Simulation summary

## amorphous HfO2 film surface with an areal OH density of 6.7/nm², reaction O-[C6H12BO2]* + HfCl4 → O-HfCl3* + [C6H12BO2]Cl at a full inhibitor layer of pinacolborane (bound by HBpin + H* → BC6H12O2* + H2; 3.3 per nm²), cell footprint 1.19 nm², gas pressure set to 10 Pa
transition-state theory on r2SCAN+rVV10 results
remark: not checked against measurements; a surface atom is drawn up, over an unknown barrier; an unconfirmed saddle; includes a rearrangement of the surface; one patch of a glass that a learned potential made; other bonds change too; the top may be a constrained point on the way into the layer; with estimated vibrations
log10 of the net rate per site in s⁻¹, ignoring competing reactions (150 °C): -14.3
log10 of the net rate per site in s⁻¹, ignoring competing reactions (250 °C): -11.8
log10 of the net rate per site in s⁻¹, ignoring competing reactions (350 °C): -10.1